First-principles data

Task: estimate the DFT-r2SCAN result for a near-interface Si dangling bond backed by three Si, HfO₂ on Si(001) (0.6 Å into the Si from interface 1, the upper (001) face of Si against HfO2, total charge +1, reaction: Si-H → bare Si + H in a nearby bond) (remark: one path at one site in one model; the same calculation in HSE06 missed its lab check).
Answer: transition-state total energy relative to the neutral passivated site plus a hole at the Si valence-band top 2.27 eV and final-state energy relative to the neutral passivated site and a hole at the Si valence-band maximum 1.34 eV